First-principles data

crystal & symmetry & case & theory & result \\
\hline
zircon-type calcium chromate & - & at 5 GPa & DFT (PBEsol) & lowest optical phonon at the zone centre (negative if imaginary) -49.93 cm⁻¹ \\
brownmillerite Sr2In2O5 & Ima2 & +1.6% uniaxial strain along [100] & r2SCAN+D3(BJ)+SOC & calculated smallest direct gap 1.418 eV \\
monoclinic phosphorus & P2/m & - & HSE06+D3(BJ) & density of states within about 0.4 eV of the Fermi level 0.046 states/eV per atom \\
tetragonal Pd8Ga & I4/mmm & - & hybrid DFT (HSE06) & calculated band gap 0.00 eV \\
tetragonal lithium orthoniobate & I4/mmm & +0.75% biaxial strain in the (110) plane & hybrid DFT (HSE06) & calculated band gap 2.68 eV \\
ZrNi2Si2 & I4/mmm & - & BLYP & density of states within about 0.2 eV of the Fermi level 0.589 states/eV per atom \\
hexagonal V4N2AsSb & P-6m2 & on the lattice of Ti4N2AsSb & PBEsol+DMFT & largest lasting moment of a d shell in the paramagnet 0.534 μB; largest instantaneous moment of a d shell 1.909 μB; mass enhancement of the quasiparticles 1.498 \\
ZrPd2O6 & P-31m & - & DFT (r2SCAN) & energy of formation -1.50 eV/atom \\